Computed values

Task: estimate the HSE06 on r²SCAN geometries result for an H atom (neighbours In at 1.74 Å (which has 4 O); nearest O at 2.83 and 2.86 Å) at interstitial H (charge -1; as H on metal; nearest metals In at 1.7 Å, In at 3.0 Å, Ga at 3.2 Å, In at 3.3 Å and Zn at 3.6 Å) in low-density a-InGaZnO4 model with ρ = 4.75 g·cm⁻³ (remark: such values missed their lab check, which had only other elements; a learned potential made the glass; usually not the lowest form at this charge).
Answer: quadrupolar coupling C_Q(²H) 0.057 MHz and ηQ 0.08